First-principles data

Calculations on GaAlAsSb (space group R3m, rhombohedral) with SevenNet-l3i5 (machine-learned potential) yield a bulk modulus of 52 GPa.
Calculations on ZrV<sub>2</sub>SSe<sub>5</sub> (space group P3m1, trigonal) with r2SCAN yield a net magnetic moment μ of 0.24 μB per atom.
With PBE, we obtain for MgSn<sub>2</sub>O<sub>5</sub> (space group Cmcm, orthorhombic) (ε_[010] = -1%, uniaxial) a m<sub>e</sub>* of 0.27 m_e.
Calculations on CsCl-type LaHg (space group Pm-3m) with PBE+D3 yield a heat of formation of -0.49 eV per atom.